r2SCAN meta-GGA run on amorphous In-Zn oxide (In:Zn = 2:1), In atom (bonded to 5 O; to 6 O without the defect; 2.71 Å from the defect) at an O vacancy with one H 2.8 Å away (charge -1; as H on metal; the missing O was bonded to 3 In; the metals nearest to the vacant site are In at 1.4 Å, Zn at 2.0 Å, Zn at 2.4 Å, In at 2.5 Å and Zn at 3.2 Å) (remark: such values missed their lab check, which had only other elements; a learned potential made the glass; the structure isn't a minimum in HSE06; it may ionize in a larger cell; metals trap two of the electrons, and in HSE06 such forms are almost never as stable as charge +1; the sign means little, as η is near 1) finished: ¹¹⁵In nuclear quadrupole coupling constant (C_Q) = -231 MHz, EFG asymmetry parameter η = 0.98
PBEsol ΔSCF on r2SCAN+rVV10 geometries run on hexagonal La2O3 with a bare (0001) surface, Mo atom (bonded to 6 C) of intact adsorbed Mo(CO)6, coverage 0.83 × 10¹⁴ cm⁻² (remark: not checked against measurements; a bond of the surface opens; a little less sure, as it converged slowly; less sure for a transition metal in a compound) finished: Mo 3d5/2 binding energy shift referenced to Mo bonded to 6 C in gaseous molybdenum hexacarbonyl = -2.27 eV
r2SCAN with a full core hole run on amorphous 5:1:6 indium-gallium-zinc oxide, O atom (neighbours Zn at 1.88 Å (which has 3 O), Zn at 1.95 Å (5 O), Zn at 2.03 Å (4 O), In at 2.18 Å (5 O)), pristine, quenched model 5, 1 eV broadening, energies calibrated against the measured ZnO peak (remark: such values missed their lab check; a learned potential made the glass) finished: location of the 5th of 5 maxima in the O K-edge absorption cross-section = 545.2 eV
optB86b-vdW on r2SCAN geometries run on WC (space group P-6m2), Bi migration by the vacancy mechanism, on W's site, paired with a vacancy of W (remark: not checked against measurements) finished: impurity–vacancy binding energy (positive if attractive) = 1.46 eV
transition-state theory on ωB97M-V//r2SCAN+rVV10 run on amorphous AlOF, ligand transfer F* + SiCl(CH3)3 → Cl* + SiF(CH3)3, which hands Cl to a top Al atom (originally bonded to 4 F and 2 O), 1.39 nm² cell (remark: r2SCAN+rVV10 missed its lab check on barriers; one site of one small amorphous model; the starting site has a lower form) finished: log10 of the surface reaction rate constant in s⁻¹ at 150 °C, from the adsorbed state = 0.4, log10 of the surface reaction rate constant in s⁻¹ at 250 °C, from the adsorbed state = 2.8, log10 of the surface reaction rate constant in s⁻¹ at 350 °C, from the adsorbed state = 4.3
harmonic transition-state theory on optB88-vdW//rev-vdW-DF2 run on elementary step Mo(NH2)I4* → Mo(NH)I4* + H* on β-Mo2N(001) (Mo/N termination) (remark: the same calculation in rev-vdW-DF2 missed its lab check on barriers; close to its periodic image, so may depend on the cell's size) finished: 200 °C forward rate constant, log10(k/s⁻¹) = 1.2, 300 °C forward rate constant, log10(k/s⁻¹) = 3.4, 400 °C forward rate constant, log10(k/s⁻¹) = 4.9
PBEsol on HSE06 geometries run on c-boron nitride, C_N–C_N center, charge -1, spin 1/2, about C2v symmetry, nucleus: B with 1 C at 1.56 Å and 3 N at 1.57 to 1.58 Å, 1.56 Å from the atom with the most spin, mean of 4 alike finished: isotropic ¹¹B hyperfine coupling constant = -7.25 MHz, ¹¹B anisotropic hyperfine constant b (A∥ = a + 2b) = 0.98 MHz, nuclear quadrupole coupling constant of ¹¹B = -1.64 MHz, integrated spin magnetization in the atom's Voronoi volume = 0.000 electrons
LAK ΔSCF on r2SCAN geometries run on amorphous In-Ga oxide (In:Ga = 3:1), nearest metal to an H on metal at an O vacancy holding two H (charge +2) (remark: not checked against measurements; a learned potential made the glass; some sites include a lasting rearrangement of the glass) finished: Ga 2p XPS BE shift variability between sites where the probed atom is Ga (1 SD, n = 5) = 0.27 eV